r2SCAN+rVV10 predicts that GeSe (space group No. 166) (no spin) has a density of 5.30 g/cm³ and a cohesive energy of 3.62 eV/atom. Measurements on GeSe (Pnma) find a cohesive energy of 642 kJ/mol (heats of formation). Measurements on GeSe (orthorhombic, Pnma) find a density of 5.52 g/cm³.
r2SCAN+rVV10 gives RuNb₂O₇ (space group No. 12) a density of 4.97 g/cm³, an energy above competing phases of 101 meV/atom, a cohesive energy of 6.34 eV/atom and a states at Fermi level of 0.14 per eV per atom.
r2SCAN+rVV10 predicts that InNbTe3 (space group P4/nmm) has a density of 6.75 g/cm³, an energy above competing phases of 243 meV/atom, a cohesive energy of 3.65 eV/atom and a states at Fermi level of 0.46 per eV per atom.
r2SCAN predicts that BaZrNbSe₅ (space group No. 1) has a density of 5.13 g/cm³, an energy above competing phases of 50 meV/atom, a cohesive energy of 4.90 eV/atom and a states at Fermi level of 0.15 per eV per atom.
PBEsol predicts that Fe₂N (space group No. 60) has a density of 7.80 g/cm³, an energy above competing phases of 22 meV/atom and a states at Fermi level of 0.86 per eV per atom. As measured, Fe2N (phase not stated) has a density of 7.08 g/cm³ (X-ray density).
r2SCAN gives VPd₅ (space group No. 129) a density of 11.03 g/cm³, an energy above competing phases of 9 meV/atom, a cohesive energy of 4.41 eV/atom and a states at Fermi level of 0.72 per eV per atom.
r2SCAN gives Fe₃Rh₄In (space group No. 229) a density of 10.14 g/cm³, an energy above competing phases of 49 meV/atom, a cohesive energy of 5.03 eV/atom and a states at Fermi level of 0.61 per eV per atom.
r2SCAN+rVV10 predicts that ordered AlTe₀.₅S₂.₅ (space group No. 1) has a density of 2.90 g/cm³, an energy above competing phases of 48 meV/atom and a cohesive energy of 3.91 eV/atom.
r2SCAN predicts that ZrTi2Si (space group Cmcm) has a density of 5.03 g/cm³, an energy above competing phases of 83 meV/atom, a cohesive energy of 5.48 eV/atom and a states at Fermi level of 0.93 per eV per atom.
r2SCAN gives YCrMoN4 (space group Pnma) a density of 5.28 g/cm³, an energy above competing phases of 43 meV/atom and a cohesive energy of 5.63 eV/atom.
r2SCAN gives Tl₄TiO₄ (space group No. 11) a density of 7.64 g/cm³, an energy above competing phases of 12 meV/atom and a cohesive energy of 4.30 eV/atom.
r2SCAN+U predicts that Li₁₁Cr₃Ti₄O₁₈ (space group No. 12) has a density of 3.73 g/cm³ and an energy above competing phases of 1 meV/atom.
r2SCAN gives BaIr₅B₃ (space group No. 69) a density of 13.48 g/cm³, an energy above competing phases of 23 meV/atom, a cohesive energy of 6.64 eV/atom and a states at Fermi level of 0.38 per eV per atom.
r2SCAN+U gives Zn3VO5 (space group P21) a density of 5.42 g/cm³ and an energy above competing phases of 69 meV/atom.
r2SCAN+U+rVV10 predicts that CoWO₃(SeO₄) (space group No. 4) has a density of 5.60 g/cm³ and an energy above competing phases of 48 meV/atom.
r2SCAN gives CaZrSe₃ (space group No. 191) a density of 3.59 g/cm³, an energy above competing phases of 232 meV/atom, a cohesive energy of 4.72 eV/atom and a states at Fermi level of 0.02 per eV per atom.
r2SCAN+rVV10 gives SrCu2O2 (space group I41/amd) a density of 5.71 g/cm³, an energy above competing phases of 41 meV/atom and a cohesive energy of 4.73 eV/atom. In experiments on it, the density is 5.54 g/cm³ (single crystal, X-ray density, X-ray diffraction).
r2SCAN gives ScHf₃N₅ (space group No. 11) a density of 10.22 g/cm³, an energy above competing phases of 83 meV/atom and a cohesive energy of 7.09 eV/atom.
r2SCAN gives Ca₂Au₂O₃ (space group No. 63) a density of 7.63 g/cm³, an energy above competing phases of 110 meV/atom and a cohesive energy of 4.63 eV/atom.
r2SCAN+rVV10 predicts that SbSe₂ (space group No. 12) has a density of 5.46 g/cm³ and a cohesive energy of 2.97 eV/atom.
r2SCAN predicts that Zr3TiN5 (space group Cmcm) has a density of 6.23 g/cm³, an energy above competing phases of 21 meV/atom, a cohesive energy of 6.89 eV/atom and a states at Fermi level of 0.17 per eV per atom.
r2SCAN predicts that Sr₃LaScAs₄ (space group No. 11) has a density of 4.56 g/cm³ and a cohesive energy of 4.26 eV/atom.
r2SCAN+D4 predicts that HfAsSe (space group Immm) has a density of 9.20 g/cm³, an energy above competing phases of -1 meV/atom and a states at Fermi level of 0.13 per eV per atom.
r2SCAN gives ordered Sn₀.₃₇₅Ge₀.₆₂₅ (space group No. 40) a density of 5.48 g/cm³, an energy above competing phases of 37 meV/atom, a cohesive energy of 3.61 eV/atom and a states at Fermi level of 0.01 per eV per atom.
r2SCAN predicts that KFe4N4 (space group I4/m) has a density of 4.91 g/cm³, an energy above competing phases of 10 meV/atom and a cohesive energy of 4.46 eV/atom.
r2SCAN predicts that Sr₂Y₂Se₅ (space group No. 12) (no spin) has a density of 4.61 g/cm³ and a cohesive energy of 4.96 eV/atom.
r2SCAN predicts that Y₄ScRh₆Ge₆ (space group No. 229) has a density of 7.85 g/cm³, an energy above competing phases of 18 meV/atom, a cohesive energy of 5.50 eV/atom and a states at Fermi level of 0.43 per eV per atom.
r2SCAN+rVV10 gives KSn4S8 (space group C2/m) a density of 3.97 g/cm³, an energy above competing phases of 152 meV/atom and a cohesive energy of 3.54 eV/atom.
r2SCAN predicts that MgSiO₃ (space group No. 194) has a density of 3.59 g/cm³, an energy above competing phases of 302 meV/atom and a cohesive energy of 5.75 eV/atom. In the lab, MgSiO3 (enstatite, Pbca) shows a density of 3190 kg/m³.
r2SCAN+U gives Cu2FeRh3O7 (space group R3m) a density of 6.72 g/cm³ and an energy above competing phases of 19 meV/atom.
r2SCAN gives LaH2 (space group Pnma) a density of 5.61 g/cm³, an energy above competing phases of 155 meV/atom, a cohesive energy of 3.45 eV/atom and a states at Fermi level of 0.54 per eV per atom. Experiment gives LaH2 (fcc, Fm-3m) a density of 5.14 g/cm³.
r2SCAN+D4 predicts that S (space group No. 58) has a density of 2.04 g/cm³ and an energy above competing phases of 13 meV/atom. As measured, it has a density of 2.02 g/cm³ (cyclododecasulfur (S12), orthorhombic, single crystal, X-ray).